Calculated properties

monoclinic AuScBaTe3(110) (space group P21/m, #11), film thickness 11.5 Å by DFT (r2SCAN) -> VBM depth below vacuum 4.5 eV